First-principles data

Si: the Si(001) surface with 1 Ge and 3 H added, structure 56fc4d was studied in DFT (r2SCAN), where its ΔE vs. initial structure equals -0.37 eV.